First-principles data

tetragonal FeRh₂Cd (P4/mmm), (001) surface by r2SCAN meta-GGA → surface energy 1.58 J/m²
monoclinic Cd₂Ge₂SbP₃ (C2), (001) surface by r²SCAN+rVV10 → ionization potential 4.68 eV
monoclinic CaPt₂Al₃ (C2/m) by r2SCAN meta-GGA → volume 18.2 Å³ per atom
La4Ir2Cl (R-3m), (0001) surface by RPBE → adsorption energy of N by RPBE -0.65 eV
tetragonal Cu₂GaBSe₄ (I-4), (110) surface by r2SCAN meta-GGA → surface energy 0.37 J/m²
orthorhombic Cu₂GeTe₃ (Imm2), (101) surface by r²SCAN+rVV10 → surface energy 0.45 J/m²
cubic Pb₇CdTi₈O₂₄ (Pm-3m) by HSE06 hybrid DFT → calculated band gap with spin-orbit coupling 2.67 eV, density 8.08 g/cm³
triclinic Li₃NiMn₃O₈ (P-1) by r²SCAN+U (remark: the magnetic order is undecided) → largest atomic moment 3.35 μB, magnetisation 0.66 T, lead of parallel spins over the best other order -15 meV per magnetic atom
D019 Ti₃Ga by r2SCAN meta-GGA → largest atomic moment 0.26 μB, magnetisation 0.00 T, size of the spin polarisation at Fermi level 0.00 %
monoclinic Cu₂TiTe₃ (C2/m) by r2SCAN meta-GGA → energy of formation -0.49 eV per atom
orthorhombic Ti₅Si₄ (Pnma), (031) surface by DFT (PBEsol) → work function 4.19 eV
BaSrNdSbO6 (F-43m) by HSE06 hybrid DFT (remark: 4f levels left out) → calculated band gap 5.38 eV